{"compound": "Sr2Ca4N3", "space_group": "C2/m", "method": "r2SCAN+rVV10", "density [g/cm³]": 2.70, "energy above competing phases [meV/atom]": 21, "cohesive energy [eV/atom]": 3.86, "states at Fermi level [per eV per atom]": 0.26}